| Formula | System | Method | Remark | Result |
|---|---|---|---|---|
| free-standing (100) slab of nonpolar orthorhombic (Pbcn) Hf₀.₅Zr₀.₅O₂ with 6 cation layers | Miller indices referred to a 4.9 × 5.7 × 5.2 Å cell, alternating Hf and Zr planes, 2 H₂O adsorbed per 30 Å² cell on each surface | PBEsol on r2SCAN+rVV10 geometries | the same calculation in r2SCAN+rVV10 missed its lab check; the bare film is only metastable | binding energy per adsorbed H₂O relative to the pristine film (negative for favorable binding) -1.822 eV |
| slab model of the orthorhombic Pca21 ZrO₂ (011) surface (free-standing, 8 cation layers) | P ∥ c, 3 × (O → NH) per face, 38 Å² cell | LDA on r2SCAN+rVV10 geometries | not checked against measurements; includes the effect of the field from its faces' net charge; the bare film is only metastable | energy of reaction of the bare film with NH₃ to release H₂O, per O replaced by NH (exothermic if negative) 0.924 eV |
| slab model of the orthorhombic Pca21 HfO₂ (011) surface (free-standing, 8 cation layers) | polar axis along c, N substituted for O on the positive face and F for O on the negative face, 1 of each per 37 Å² cell | HSE06 on r2SCAN+rVV10 geometries | not checked against measurements; the bare film is only metastable | energy change from the bare film (per pair of charges put on the faces, taking up HF and NH3 and giving off H2O, negative if favorable) -0.105 eV; ionisation potential shift relative to the clean slab (measured from the bulk valence band maximum, averaged over the two faces) 0.19 eV |